First-principles data

Sn (space group Cmcm) was studied in revTPSS, where its DOS within ~0.4 eV of E_F equals 0.076 states/eV per atom.
Within WC, HfTiN2 (space group R-3m) is found to have a DOS within ~0.4 eV of E_F of 0.392 states/eV per atom.
CrB-type TiB was studied in DFT (LDA), where its DOS within ~0.4 eV of E_F equals 0.581 states/eV per atom.
BaCaMo4O8 (space group Amm2) (under uniaxial strain of +3.6% in the [001] direction, other dimensions fixed) was studied in DFT (LDA), where its DOS within ~0.4 eV of E_F equals 0.341 states/eV per atom.